crystal, symmetry, system, method, ⁷⁵As nuclear quadrupole coupling constant [MHz], Voronoi spin population of the atom [electrons]
zinc-blende GaAs, F-43m, "Pt on Ga's site, charge -2, spin 1/2, about Cs symmetry, nucleus: As with 4 Ga at 2.45 to 2.47 Å, 6.1 Å from the atom with the most spin, mean of 2 alike", r2SCAN on HSE06 geometries, -13.0, 0.024